First-principles data

| formula | symmetry | theory | formation enthalpy [eV/atom] |
|---|---|---|---|
| Al<sub>2</sub>CaLa<sub>2</sub>Mg | Cmmm | PBE | -0.2 |
| As<sub>2</sub>CaCeO<sub>8</sub> | I-4m2 | r2SCAN | -2.4 |
| Sr3Co3O8 | P-3m1 | r2SCAN+U | -2.0 |
| Rb<sub>2</sub>Te<sub>2</sub> | Cmmm | r2SCAN+rVV10 | -1.0 |
| CrFO<sub>3</sub>Ti | Cc | PBE | -2.7 |
| Cu<sub>4</sub>KS<sub>3</sub> | P4/mmm | r2SCAN | -0.5 |
| LiMnSb | P4<sub>2</sub>22 | r2SCAN | -0.5 |
| double perovskite Ba<sub>2</sub>O<sub>6</sub>ScTa | - | PBEsol | -3.3 |
| IO<sub>2</sub>Ta | Cmcm | r2SCAN | -2.3 |
| AgTaS3 | Cmcm | rev-vdW-DF2 | -0.8 |
| CaNi<sub>3</sub> | R-3m | PBEsol | -0.1 |
| LiMg<sub>2</sub>MnTe<sub>4</sub> | I-42m | PBE | -0.6 |
| CaMn<sub>4</sub>O<sub>15</sub>Si<sub>5</sub> | P-1 | r2SCAN+U | -2.8 |
| CrNb<sub>3</sub>S<sub>6</sub> | P6<sub>3</sub>22 | PBE | -1.1 |
| Cl<sub>6</sub>Cs<sub>2</sub>LiSc | Fm-3m | PBE0 | -2.2 |
| FeLiMoO<sub>4</sub> | Imma | r2SCAN+U | -1.9 |